Sc6Te2Se [C2/m] by r2SCAN+rVV10 → net magnetic moment μ 0.0 μ_B/atom
BaSn2Cl6 [P21/c] by HSE06+D3 → net magnetic moment μ 0.0 μ_B/atom
PrAu2In [Fm-3m] by r²SCAN (remark: 4f moments left out) → net magnetic moment μ 0.0 μ_B/atom
Ti3GeO8 [C222] by HSE → net magnetic moment μ 0.0 μ_B/atom